Calculated properties

Crystal; Symmetry; Theory; Remark; Formation energy [eV/atom]
Li2NbOsS6; R3; SCAN; doubtful: it includes the strain energy of another functional's geometry; -0.72
HfGeSiO6; P2; LDA; doubtful: it includes the strain energy of another functional's geometry; -2.80
V3S4Se2; P-3m1; PBE+D3(BJ); -; -0.88
CaGd2NdSi8; P-4m2; PBE+U; -; -0.51